Crystal  Space group  Case  Method  Remark  Result
Ir$_3$V  P6$_3$/mmc, No. 194  -  r²SCAN  -  theoretical density 18.92 g/cm^3; formation energy with respect to competing phases -99 meV/atom; energy of cohesion 7.04 eV atom⁻¹; DOS(E$_F$) 0.35 per eV per atom
Rb₂CaCdF₆  Pmc2₁  -  r²SCAN  -  E$_{ST}$ (electron) 0.27 eV; electron polaron level depth (E$_{CBM}$ − ε$_{pol}$) 1.72 eV
Th3ZrO8  R-3m  (10-17) surface  r²SCAN  -  specific surface energy 1.03 J/m^2
Ca2CuAl2Si3  P3m1  -  PBEsol  -  V/N 20.2 A^3/atom
V$_2$Ac$_2$YN$_6$  I4/mmm, No. 139  -  r²SCAN  -  theoretical density 7.95 g/cm^3; formation energy with respect to competing phases 35 meV/atom; energy of cohesion 5.94 eV atom⁻¹; DOS(E$_F$) 0.29 per eV per atom
Tl$_3$Au$_5$CuAs$_4$P$_2$  P2$_1$/m, No. 11  -  r²SCAN  -  bulk modulus 62 GPa
beta-lithium orthotantalate  -  (010) face  r²SCAN  on (010), next to O and Ta  r2SCAN E$_{act}$ for H$_2$_ads dissociation 0.90 eV; energy barrier for dissociating gaseous H$_2$ on the surface (r²SCAN) 0.83 eV; DFT-r2SCAN energy of side-by-side H$_2$ dissociation products 0.66 eV; E$_{TS}$ for H$_2$ dissociation in r2SCAN 0.83 eV
In$_2$MgN$_2$  R$\bar{3}$m, No. 166  -  r²SCAN  -  shear modulus G 63 GPa; elastic modulus 160 GPa